First-principles data

- Li4HfS4 (C2/m): r2SCAN distance to the next valence band 0.38 eV
- ordered ZnTe0.125Se0.875 (F-43m): r2SCAN distance to the next valence band 0.00 eV
- KRb2AsBr6 (Fm-3m): r2SCAN+rVV10 distance to the next valence band 0.38 eV
- SnCdAg2Se2S2 (Fmm2): r2SCAN+rVV10 distance to the next valence band 0.07 eV
- silicon(IV) oxide (SiO2) (C2221): r2SCAN distance to the next valence band 0.06 eV
- CaSiN2 (P21/c): r2SCAN distance to the next valence band 0.00 eV
- CsNaHfF6 (P-31c): r2SCAN distance to the next valence band 0.00 eV
- C12H14BiBr5N2 (P21/c): r2SCAN+rVV10 distance to the next valence band 0.00 eV
- MgZn2F6 (P42/mnm): r2SCAN distance to the next valence band 0.00 eV
- C15H11NO4S (P-1): r2SCAN+rVV10 distance to the next valence band 0.00 eV
- Sr2AcTaN4 (Pmn21): r2SCAN distance to the next valence band 0.15 eV
- C18H12N2O2 (P-1): r2SCAN+rVV10 distance to the next valence band 1.50 eV
- LiTaOsSn (F-43m): r2SCAN distance to the next valence band 0.00 eV
- BiCu3Se3 (R-3): r2SCAN distance to the next valence band 0.00 eV
- Bi2LaK3S6 (C2/m): r2SCAN+rVV10 distance to the next valence band 0.11 eV
- SrK4P2S8 (Ibam): r2SCAN+rVV10 distance to the next valence band 0.00 eV
- Sr4(CN2)N2 (Pnma): r2SCAN distance to the next valence band 0.00 eV
- Nb2O13Se4 (Pc): r2SCAN distance to the next valence band 0.13 eV
- GaErSr2S5 (Cmc21): r2SCAN distance to the next valence band 0.00 eV
- Bi2Na2RbFr3 (P3m1): r2SCAN+rVV10 distance to the next valence band 0.00 eV
- weberite-type calcium pyroantimonate: r2SCAN distance to the next valence band 0.02 eV
- SnCs2BrCl3 (I4mm): r2SCAN+rVV10 distance to the next valence band 2.50 eV
- Bi2YLi2Na (P-3m1): r2SCAN distance to the next valence band 0.37 eV
- InBaLiSb2 (I-4m2): r2SCAN+rVV10 distance to the next valence band 0.45 eV
- Cu2CdSiTe2S2 (C2): r2SCAN distance to the next valence band 0.06 eV
- natisite-type TiLi2GeO5: r2SCAN distance to the next valence band 0.57 eV
- LaAgSe2O8 (P-1): r2SCAN distance to the next valence band 0.00 eV
- KRb5O3 (P2/m): r2SCAN+rVV10 distance to the next valence band 0.00 eV
- Ba2AuP (R-3m): r2SCAN+rVV10 distance to the next valence band 0.00 eV
- NbOIBrCl (C2): r2SCAN+rVV10 distance to the next valence band 0.03 eV
- Ba8P5I (I-4): r2SCAN+rVV10 distance to the next valence band 0.01 eV
- Au2K2P2Se6 (C2/m): r2SCAN+rVV10 distance to the next valence band 0.17 eV